First-principles data

When BaNiO2 (Cmcm) (temperature: 300) is calculated with Boltzmann equation in PET-MAD (on a structure that the potential relaxed and DFT didn't), the mean free path above which phonons carry half of the heat at 300 K (Boltzmann transport, machine-learned potential) is 10.5 nm.
We ran Boltzmann equation in PET-MAD (on a structure that the potential relaxed and DFT didn't) on magnesite (MgCO3) (R-3c) (temperature: 300) and found that its mean free path above which phonons carry half of the heat at 300 K (Boltzmann transport, machine-learned potential) is 20.2 nm.
We ran Boltzmann equation in PET-OMat (on a structure that the potential relaxed and DFT didn't) on YNiF7 (P312) (temperature: 300) and found that its mean free path above which phonons carry half of the heat at 300 K (Boltzmann transport, machine-learned potential) is 12.4 nm.
We ran Boltzmann equation in PET-MAD (on a structure that the potential relaxed and DFT didn't) on LaCdPO (P4/nmm) (temperature: 300) and found that its mean free path above which phonons carry half of the heat at 300 K (Boltzmann transport, machine-learned potential) is 24.4 nm.
When KInS2 (R-3m) (temperature: 300) is calculated with Boltzmann equation in PET-MAD (on a structure that the potential relaxed and DFT didn't), the mean free path above which phonons carry half of the heat at 300 K (Boltzmann transport, machine-learned potential) is 12.2 nm.
When HgZrV2O8 (I-4) (temperature: 300) is calculated with Boltzmann equation in PET-OMat (on a structure that the potential relaxed and DFT didn't), the mean free path above which phonons carry half of the heat at 300 K (Boltzmann transport, machine-learned potential) is 4.0 nm.
When elpasolite Cs2NaScF6 (Fm-3m) (temperature: 300) is calculated with Boltzmann equation in PET-MAD (on a structure that the potential relaxed and DFT didn't), the mean free path above which phonons carry half of the heat at 300 K (Boltzmann transport, machine-learned potential) is 24.4 nm.
When K3GaP2 (Ibam) (temperature: 300) is calculated with Boltzmann equation in PET-OMAD (on a structure that the potential relaxed and DFT didn't), the mean free path above which phonons carry half of the heat at 300 K (Boltzmann transport, machine-learned potential) is 7.0 nm.
When La2HgO4 (P-3m1) (temperature: 300) is calculated with Boltzmann equation in PET-MAD (on a structure that the potential relaxed and DFT didn't), the mean free path above which phonons carry half of the heat at 300 K (Boltzmann transport, machine-learned potential) is 82.6 nm.
We ran Boltzmann equation in PET-OMat (on a structure that the potential relaxed and DFT didn't) on Ca3Bi2 (P-3m1) (temperature: 300) and found that its mean free path above which phonons carry half of the heat at 300 K (Boltzmann transport, machine-learned potential) is 28.5 nm.
When Li2CN2 (I4/mmm) (temperature: 300) is calculated with Boltzmann equation in PET-MAD (on a structure that the potential relaxed and DFT didn't), the mean free path above which phonons carry half of the heat at 300 K (Boltzmann transport, machine-learned potential) is 16.8 nm.
When GaRhAc2O6 (R-3) (temperature: 300) is calculated with Boltzmann equation in PET-MAD (on a structure that the potential relaxed and DFT didn't), the mean free path above which phonons carry half of the heat at 300 K (Boltzmann transport, machine-learned potential) is 3.7 nm.